First-principles data

Crystal; Space group; System; Method; Remark; Result
tetragonal BaFeRhAs2(100) slab; I-4m2; 4.0 Å film; HSE12; -; magnetic moment 0.75 μB/atom
tetragonal Sc8GeAs5; I-4; Nb replacing Sc (site 2 of 2), 1 in 16; HSE06; -; density of states within about 0.4 eV of the Fermi level 0.627 states/eV per atom
rhombohedral MgMn2SnO6; R3; -; LDA; -; largest spin moment on one atom 4.617 μB
tetragonal Zr2TiNbN4(110) slab; P4mm; 4.4 Å film; r²SCAN+SOC; doubtful: it includes the strain energy of another functional's geometry; surface energy 1.43 J/m2
tetragonal tin monosulfide (SnS); P4/m; Te replacing S (site 1 of 2), 1 in 16; SevenNet-l3i5 (machine-learned potential); doubtful: it includes the strain energy of another functional's geometry; substitution energy 0.42 eV
orthorhombic In2Al2P3As; Fmm2; Te replacing As, 1 in 4; HSE06; -; "theoretical widest gap near the Fermi level 1.791 eV; theoretical gap between filled and empty levels 0.000 eV"
Hf5TaC2; P3m1; neutral O interstitial, 32-atom cell; r2SCAN; -; largest shift of a host atom 0.069 Å
orthorhombic TiCo; Cmcm; -; MEAM (force field); doubtful: it relaxed to a cell whose proportions differ from the given one's by over 8%; volume 12.8 Å³/atom
AuBi; Fddd; -; r2SCAN; doubtful; density of states within about 0.2 eV of the Fermi level 0.413 states/eV per atom
Co2Ge3; -; (010) slab, about 10 Å thick, with Si for the outermost Ge; r2SCAN; -; work function 4.71 eV
SrAl2Se4; Cccm; In substituting for Al, 1 in 16; PBEsol; -; substitution energy 1.07 eV
rhombohedral Ca3Pt8In; R3m; Zn replacing In, 1 in 4; HSE06; doubtful: it includes the strain energy of another functional's geometry; substitution energy 0.46 eV